Computed values

According to DD-PBE0 on HSE06 geometries, N-site O next to Al-site Si (O_{N}–Si_{Al}) in aluminum nitride (AlN) (charge -1, spin 1/2, about Cs symmetry, nucleus: Al with 4 N at 1.87 to 1.91 Å, 5.13 Å from the atom with the most spin, mean of 2 alike) has a quadrupole coupling eQVzz/h of ²⁷Al of 3.26 MHz and a net spin on the atom (in its Voronoi cell) of 0.006 electrons.